First-principles data

r2SCAN+rVV10 run on Bi₃Rh₄Mn₄Sb (P4̄3m) finished: density of states N(E) averaged over approximately EF ± 0.4 eV = 0.620 states/eV per atom, near-EF spin polarization = 1.08 %, maximum atom-resolved spin moment = 4.176 μ_B, enthalpy of mixing ΔH_mix from the F4̄3m end members MnRhSb and MnRhBi = 0.428 meV/atom
HSE run on ZrMoHfCN₂ (Cmcm) finished: density of states N(E) averaged over approximately EF ± 0.4 eV = 0.451 states/eV per atom
SCAN run on MoHfTe₄ (P2) finished: density of states N(E) averaged over approximately EF ± 0.4 eV = 0.609 states/eV per atom
GGA-PBEsol run on Au₃HgTa₄Zr₄ (I4mm) finished: density of states N(E) averaged over approximately EF ± 0.4 eV = 0.829 states/eV per atom, GH = 57.91 GPa, aggregate Young's modulus Y (VRH) = 154.8 GPa, C11 = 248.0 GPa, C12 = 89.77 GPa, C13 = 130.5 GPa
HSE run on Pb₃V₂NbMg₆ (C2/m), on the lattice of Mg6Ti2NbPb3 finished: density of states N(E) averaged over approximately EF ± 0.4 eV = 0.231 states/eV per atom, near-EF spin polarization = -23.57 %, maximum atom-resolved spin moment = 2.800 μ_B
HSE06+D3(BJ) run on NbSeS (Pm) finished: density of states N(E) averaged over approximately EF ± 0.4 eV = 0.486 states/eV per atom
SOGGA run on Zr₂Lu₃YP₆ (Amm2), +1.5% biaxial strain in the (010) plane, other dimensions held finished: density of states N(E) averaged over approximately EF ± 0.4 eV = 0.277 states/eV per atom
GGA-PBEsol run on AgPS (Pnma) finished: density of states N(E) averaged over approximately EF ± 0.4 eV = 0.070 states/eV per atom, GH = 20.72 GPa, aggregate Young's modulus Y (VRH) = 56.31 GPa, Poisson's ratio from the Hill-averaged bulk and shear moduli = 0.359, speed of sound (longitudinal, polycrystalline) = 4.467 km/s, polycrystalline shear wave velocity = 2.096 km/s
GGA-PBEsol run on Sn₂Ta₅Hf (P4̄m2) finished: density of states N(E) averaged over approximately EF ± 0.4 eV = 1.097 states/eV per atom, Γ-point frequency of the computational cell's topmost phonon branch = 210.2 1/cm, enthalpy of mixing ΔH_mix from the Pm3̄n end members Hf₃Sn and Ta₃Sn = 31.08 meV/atom
GGA-PBEsol run on Sn₄Pd₃ (C2/m) finished: density of states N(E) averaged over approximately EF ± 0.4 eV = 0.373 states/eV per atom, GH = 37.45 GPa, aggregate Young's modulus Y (VRH) = 100.8 GPa, Poisson's ratio from the Hill-averaged bulk and shear moduli = 0.346, speed of sound (longitudinal, polycrystalline) = 4.126 km/s, polycrystalline shear wave velocity = 2.003 km/s
LDA run on FeIr3 (P4/mmm), +3.6% biaxial strain in the (110) plane, other dimensions held finished: density of states N(E) averaged over approximately EF ± 0.4 eV = 1.163 states/eV per atom, maximum atom-resolved spin moment = 2.615 μ_B
r2SCAN+rVV10 run on Zn₂Pd₃Mg₃ (Immm) finished: density of states N(E) averaged over approximately EF ± 0.4 eV = 0.244 states/eV per atom